Simulation summary

O impurity in 3-µm-thick silicon with a doping concentration of 4 × 10¹⁴ cm⁻³
functional: drift-diffusion with capture rates from HSE06-corrected PBE levels and PBE couplings
dark current density (log10): -18.5 A/cm²